Formula; Space group; System; Method; Remark; Result
PdCo3GeSi3; No. 146; at 5 GPa; r²SCAN; -; volume change -2.303 %
Ti3Mo2Al; P4/mmm; at 8 GPa; EAM (force field); doubtful: it relaxed to a cell whose proportions differ from the given one's by over 8%; volume per atom 16.0 Å³ per atom